Crystal	Space group	System	Theory	Result
NaLiTeO4	I-4	-	revTPSS	calculated bandgap 3.29 eV
RbHS	P21/m	(010) biaxial strain, ε = +1.5%	r2SCAN+D3(BJ)-ATM	static dielectric constant κ 5.8